DFT results

carbon (Fd3̄m, No. 227), molybdenum on a lattice site, charge 0, spin 1, about Td symmetry, nucleus: C with 4 C at 1.50 to 1.56 Å, 2.59 Å from the atom with the most spin, mean of 12 alike; r2SCAN on HSE06 geometries (remark: in a test radical the isotropic part was over 25% off the all-electron value); isotropic ¹³C hyperfine coupling a: 23.2 MHz; axial ¹³C hyperfine coupling b (A∥ = a + 2b): 1.69 MHz
3C-carborundum, complex formed by a carbon-on-silicon antisite and an interstitial hydrogen atom, 3C polytype, charge 0, spin 1/2, about C3v symmetry, nucleus: C with 4 Si at 1.88 to 1.89 Å, 5.07 Å from the atom with the most spin; r2SCAN on HSE06 geometries (remark: in a test radical the isotropic part was over 25% off the all-electron value); isotropic ¹³C hyperfine coupling a: 8.18 MHz; axial ¹³C hyperfine coupling b (A∥ = a + 2b): 0.15 MHz